| Formula | Symmetry | Method | Remark | Bulk over shear modulus | Longitudinal sound speed [km/s] | Transverse sound speed [km/s] | Mean sound speed [km/s] | Debye temperature [K] | Minimum lattice thermal conductivity [W/(m K)] |
|---|---|---|---|---|---|---|---|---|---|
| YBS$_{3}$ | P2$_{1}$/c, monoclinic | DFT (r2SCAN) | - | 1.93 | 5.51 | 3.05 | 3.40 | 377 | 0.90 |
| VW$_{5}$Mo$_{6}$ | Immm, orthorhombic | DFT (r2SCAN) | metallic, and in good metals electrons carry most of the heat | 2.09 | 5.85 | 3.16 | 3.53 | 421 | 1.1 |
| Cd$_{2}$OS | Cm, monoclinic | DFT (r2SCAN) | - | 4.29 | 3.97 | 1.67 | 1.89 | 207 | 0.55 |
| SrMg$_{8}$Pd$_{4}$ | I4/mmm, tetragonal | DFT (r2SCAN) | metallic, and in good metals electrons carry most of the heat | 2.68 | 4.65 | 2.32 | 2.60 | 287 | 0.71 |